Computed values

At the r²SCAN+rVV10 level, Rb3Hg2F7 in Cmcm shows a crystallographic density Dx of 5.73 g/cm³, an energy above the convex hull of competing phases of 3 meV/atom and a cohesive energy of 3.18 eV per atom.